Calculated properties

SnGeO₄ in Pnc2, +3% biaxial strain parallel to (001) by r²SCAN -> calculated min. direct gap 1.470 eV